Simulation summary

Mg15Rh3CuHg2 [C2/m] by LDA (remark: doubtful: it includes the strain energy of another functional's geometry) => heat of formation -0.22 eV atom⁻¹
monoclinic TiMnNa2S4 [P2/m], Fe_Mn, 1-in-4 replacement by PBEsol => D(E) averaged from about 0.4 eV below to about 0.4 eV above EF 0.473 states/eV per atom, maximum site-projected spin moment 3.752 μB
B2 RuV, Sb_Ru, 1-in-16 replacement by PBEsol => ΔE_sub 1.38 eV
rhombohedral Zn5Cd2S6Te [R3m], Cu_i^{0}, 42-site supercell, all Δμ = 0 relative to the elemental phases by r2SCAN+D3(BJ) => formation energy 2.62 eV
6R-TaS2, Si_S (site 3 of 4), 1-in-16 replacement by r2SCAN+D3(BJ) => D(E) averaged from about 0.4 eV below to about 0.4 eV above EF 0.517 states/eV per atom
Ba2SrWO6 [C2/m], (010) surface, 12.0 Å film by rMS-RPBEl (remark: doubtful: it includes the strain energy of another functional's geometry) => surface energy σ 0.68 J/m^2
Li2MgGeTe4 [I-4], neutral Li vacancy (site 2 of 2), 32-atom cell, from the pure elements by r2SCAN+SOC (remark: doubtful: it includes the strain energy of another functional's geometry) => formation energy 2.75 eV
orthorhombic SnCdGe2O7 [Imma], Ag_Cd, 1-in-4 replacement by optB88-vdW => total magnetic moment per cell 1 μB, maximum site-projected spin moment 0.394 μB
orthorhombic InRh3 (001) surface [Pmmn], film 9.5 angstroms in thickness by optB88-vdW => D(E) averaged from about 0.2 eV below to about 0.2 eV above EF 1.331 states/eV per atom
rhombohedral IrLa2Ca (11-20) surface [R-3m], film 8.3 angstroms in thickness by HSE12+SOC => theoretical bandgap 0.00 eV
tetragonal SnRb2Br2Cl4 [I4/mmm] by r²SCAN => V/N 31.2 A^3/atom
Mn3AgN [No. 115], neutral N on the Ag site, 30 atoms/cell by HSE03 => total magnetic moment per cell 0.149 μB, maximum site-projected spin moment 3.837 μB
monoclinic Mg3CaC6 [Pm] by PBEsol => electron effective mass 0.57 m_0
tetragonal Rh5HfY4 [P4/mmm] by PBEsol => frequency of the lowest Γ-point optical mode (negative values denote imaginary frequencies) 38.36 1/cm
orthorhombic Pt2GeSi (100) surface [Pmc21], film 9.1 angstroms in thickness by r2SCAN+SOC => theoretical bandgap 0.00 eV
rhombohedral BaH2Ni3V2O10 [R-3m], Au_Ni, 1-in-6 replacement by HSE06 (remark: not the ground state; doubtful) => theoretical maximum gap around the Fermi energy 1.567 eV, theoretical occupied-unoccupied gap 1.567 eV, total magnetic moment per cell 9.001 μB, maximum site-projected spin moment 1.713 μB
Nb2Mn3Pt [R-3m] by vdW-DF => D(E) averaged from about 0.4 eV below to about 0.4 eV above EF 1.093 states/eV per atom
AgPd2Sb, slab model of the (110) surface, slab thickness of about 9 Å, surface indexed in the ordered cell by HSE06 => theoretical bandgap 0.00 eV
tetragonal AlZn2Sc2 [P4/mbm] by PET-OMAD-S (machine-learned potential) => Voigt–Reuss–Hill shear modulus 46.28 GPa, aggregate Young's modulus Y (VRH) 116.4 GPa, elastic modulus C11 138.6 GPa, elastic modulus C12 36.15 GPa, elastic modulus C13 65.89 GPa, elastic modulus C33 105.4 GPa
PtIn4 [P4/nbm] by PET-OMat-S (machine-learned potential) (remark: without LO-TO splitting) => maximum zone-center phonon frequency (no LO-TO splitting) 139 1/cm
BiAsSe [Pnma], (110) surface, 3.5 Å film by mBEEF => ionization energy 5.44 eV
Hf2ZrS2Se4, neutral Hf vacancy in a sheet, 27-atom cell, from the pure elements by r2SCAN+SOC (remark: doubtful: it includes the strain energy of another functional's geometry) => formation energy 8.26 eV
monoclinic Cd3Zn2MgSeSTe4 [Cm] by r²SCAN => hole effective mass (harmonic mean over directions) 0.281 m_0, mixing energy relative to Mg3Cd3SeSTe4 and Zn3Cd3SeSTe4 in the Cm structure 6.743 meV per atom
monoclinic Zr4N5 [C2/m], V_Zr^{0} (site 1 of 2), N-rich case, periodic cell with 27 atoms by HSE06 (remark: doubtful: it includes the strain energy of another functional's geometry) => formation energy 3.23 eV
orthorhombic Al3InSc2N6 [Pmm2], Cd_Al (site 3 of 3), 1-in-12 replacement by r²SCAN => ΔE_sub 5.59 eV
rhombohedral Zr5C4 (10-11) surface [R-3m], film 8.6 angstroms in thickness by HSE06 => theoretical bandgap 0.00 eV
Lu4Te3S3O [C2] by MACE-MPA-0 (machine-learned potential) (remark: doubtful: the cell and its end members may not have kept one structure) => mixing energy relative to Lu4Te3S4 and Lu4Te3O4 in the C2/m structure 86.16 meV per atom
orthorhombic In2ZnSc [Cmcm], V_In^{0}, 32-site supercell, all Δμ = 0 relative to the elemental phases by HSE06 (remark: doubtful: it includes the strain energy of another functional's geometry) => formation energy 1.27 eV
orthorhombic Mo2WTi3B4 [Amm2], Mo_Ti^{0} (10-fold site), supercell size: 30 atoms by OFR2 => D(E) averaged from about 0.4 eV below to about 0.4 eV above EF 0.323 states/eV per atom
rhombohedral AlInAg2Sc4 [R-3m], V_Sc^{0} (next to 4 Ag, 1 Al, 3 In and 6 Sc), supercell size: 32 atoms by r²SCAN => average nearest-neighbor outward relaxation at the defect site -0.100 Å, maximum displacement of a host atom from its unrelaxed position 0.364 Å
tetragonal SnGa4Sb2Te [I-42m], As_Te, 1-in-4 replacement by PBEsol => ΔE_sub 0.24 eV
trigonal W6NbCN6 [P3m1] by PBEsol+DMFT => largest long-lived d-shell local moment in the paramagnetic state 0.040 μB, largest equal-time local magnetic moment of any d shell 1.585 μB